pyrochlore Y<sub>2</sub>Ge<sub>2</sub>O<sub>7</sub> (space group Fd-3m, cubic), mobile electrons by r²SCAN + spin-orbit coupling -> thermopower S with 1e+18 carriers/cm³ at 600 K -446 μV K⁻¹, thermopower S with 1e+19 carriers/cm³ at 600 K -253 μV K⁻¹, thermopower S with 1e+20 carriers/cm³ at 600 K -93 μV K⁻¹
PtCa<sub>4</sub>O<sub>6</sub> (space group R-3c, rhombohedral), mobile electrons by HSE06 + spin-orbit coupling -> thermopower S with 1e+18 carriers/cm³ at 600 K -800 μV K⁻¹, thermopower S with 1e+19 carriers/cm³ at 600 K -602 μV K⁻¹, thermopower S with 1e+20 carriers/cm³ at 600 K -404 μV K⁻¹, thermopower S with 1e+21 carriers/cm³ at 600 K -211 μV K⁻¹